First-principles data

K3AuTe2 (space group R-3c) by r2SCAN+rVV10 -> crystal density 3.91 g/cm^3, energy above the convex hull of competing phases -14 meV per atom, cohesive energy of the solid 2.91 eV/atom
Na3YF6 (space group No. 31), non-spin-polarized by DFT-r2SCAN -> crystal density 3.36 g/cm^3, cohesive energy of the solid 4.77 eV/atom
LiLuO2 (space group Pnma) by DFT-r2SCAN -> crystal density 7.54 g/cm^3, energy above the convex hull of competing phases -27 meV per atom, cohesive energy of the solid 6.04 eV/atom
NaPd2In (space group No. 225) by DFT-r2SCAN -> crystal density 8.50 g/cm^3, energy above the convex hull of competing phases 38 meV per atom, cohesive energy of the solid 3.32 eV/atom, total density of states (TDOS) at EF 0.43 per eV per atom
DyPaN2 (space group No. 166) by DFT-r2SCAN -> crystal density 11.81 g/cm^3, energy above the convex hull of competing phases 26 meV per atom, total density of states (TDOS) at EF 0.40 per eV per atom
Tl6UO12 (space group R-3) by DFT-r2SCAN -> crystal density 10.18 g/cm^3, energy above the convex hull of competing phases 4 meV per atom, cohesive energy of the solid 4.03 eV/atom
PrPtAs (space group No. 194) by r2SCAN+rVV10 -> crystal density 10.46 g/cm^3, energy above the convex hull of competing phases -73 meV per atom, total density of states (TDOS) at EF 0.28 per eV per atom
PICl6 (space group No. 113) by r2SCAN+D4 -> crystal density 2.49 g/cm^3, energy above the convex hull of competing phases -23 meV per atom; vs measured: density 2.53 g/cm³ (tetragonal, single crystal, X-ray density from lattice constants, X-ray diffraction)
Th2AsO3 (space group No. 12) by DFT-r2SCAN -> crystal density 9.61 g/cm^3, energy above the convex hull of competing phases 31 meV per atom, cohesive energy of the solid 7.30 eV/atom
PrPd2Hg6Bi (space group No. 139) by r2SCAN+rVV10 -> crystal density 12.40 g/cm^3, energy above the convex hull of competing phases 73 meV per atom, total density of states (TDOS) at EF 0.38 per eV per atom
BaLaF5 (space group Cm) by DFT-r2SCAN -> crystal density 5.62 g/cm^3, cohesive energy of the solid 5.84 eV/atom
ScNbSn (space group No. 194) by DFT-r2SCAN -> crystal density 7.07 g/cm^3, cohesive energy of the solid 4.98 eV/atom, total density of states (TDOS) at EF 0.518 per eV per atom